Calculated properties

[DFT (PBEsol)] Σ3 (111)[11̄0] symmetric tilt grain-boundary diffusion of the substitutional Co–vacancy pair, vacancy on Ni sites, in CsCl-type NiAl (remark: not checked against measurements): E_segr vs the same defect in bulk NiAl (<0 = bound) = -0.17 eV